formula & case & functional & remark & result \\
\hline
amorphous SiO$_2$ film surface with an areal OH density of 4.1/nm² & MoO2Cl2 adsorbed on a full inhibitor layer of phenylphosphonic acid (bound by PhPO3H2 + OH* → PC6H6O3* + H2O; 3.4 per nm²), less one molecule per cell,, 1.45 nm² supercell, gas pressure 10 Pa & transition-state theory on HSE06-D3(BJ)//r²SCAN+rVV10 & not checked against measurements; one patch of a glass that a learned potential made; the slab has a lower form; with estimated vibrations & log10 θ$_{eq}$ of the intact molecule at 400 °C, neglecting reactions -2.6 \\
amorphous HfO$_2$ (6.7 OH/nm²) after the reaction O-H* + Ru(PhEt)(Et-chd) → O-Ru(PhEt)(Et-chd·H)* & H2 adsorbed, 1.19 nm² supercell, gas pressure 10 Pa & transition-state theory on HSE06-D3(BJ)//r²SCAN+rVV10 & not checked against measurements; one patch of a glass that a learned potential made; the precursor's own reaction is doubtful & log10 θ$_{eq}$ of the intact molecule at 250 °C, neglecting reactions -7.3 \\
clean W(110) & HfCl4 adsorbed on a full inhibitor layer of benzoic acid (bound by PhCOOH → C7H5O2* + ½ H2; 2.0 per nm²), 1.48 nm² supercell, gas pressure 10 Pa & transition-state theory on optB88-vdW//r²SCAN+rVV10 & not checked against measurements; the inhibitors move aside, over an unknown barrier; with estimated vibrations & log10 θ$_{eq}$ of the intact molecule at 250 °C, neglecting reactions -5.9 \\
bare Ru(0001) & TiBr4 adsorbed on a full inhibitor layer of butanethiol (bound by BuSH → C4H9S* + ½ H2; 5.7 per nm²), 1.57 nm² cell, gas at 10 Pa & transition-state theory on optB88-vdW//r²SCAN+rVV10 & not checked against measurements; with estimated vibrations & log10 θ$_{eq}$ of the intact molecule at 400 °C, neglecting reactions -7.5 \\
bare (100) face of TiN & Mo(CO)6 adsorbed on a full inhibitor layer of ethanethiol (bound by EtSH → C2H5S* + ½ H2; 5.0 per nm²), 1.78 nm² supercell, gas pressure 10 Pa & transition-state theory on rev-vdW-DF2//r²SCAN+rVV10 & not checked against measurements; its electronic state is in doubt; with estimated vibrations & log10 θ$_{eq}$ of the intact molecule at 250 °C, neglecting reactions -10.4 \\